First-principles data

[r²SCAN] ferroelectric LiTaO3, point defect Al_Ta (remark: this charge state isn't settled): closest aluminum–oxygen distance, charge state +3 = 1.73 angstrom, off-centre displacement of the Al atom at charge +3 = 0.66 angstrom, closest aluminum–oxygen distance, charge state +2 = 1.73 angstrom, off-centre displacement of the Al atom at charge +2 = 0.62 angstrom, closest aluminum–oxygen distance, charge state +1 = 1.76 angstrom, off-centre displacement of the Al atom at charge +1 = 0.50 angstrom
[HSE06] ferroelectric orthorhombic HfO2, point defect Al_i: closest aluminum–oxygen distance, charge state +3 = 1.81 angstrom, closest aluminum–oxygen distance, charge state +1 = 1.79 angstrom, closest aluminum–oxygen distance, charge state -1 = 1.83 angstrom